Calculated properties

r²SCAN gives triclinic Ag3VO4 (silver orthovanadate) in P1 a magnetic moment of 0.00 μB per atom.